At the r²SCAN ΔSCF on r²SCAN+rVV10 geometries level, a Zn atom (in CH3Zn; bonded to C, and to 2 O of the surface) of reacted ZnMe2 (split into CH3Zn (on O) and CH3 (on In)) on clean a-InGaZnO4 slab (θ = 0.86 nm⁻²) (remark: its lab check passed, but had no case like this; one small patch, and a learned potential made the glass; other products may be lower) shows a core-level Zn 2p3/2 binding-energy shift (relative to the substrate's own line) of 0.17 eV, an initial-state part of the Zn 2p3/2 shift (relative to the substrate's own line) of 0.22 eV and a final-state (screening) part of the Zn 2p3/2 shift (relative to the substrate's own line) of -0.05 eV.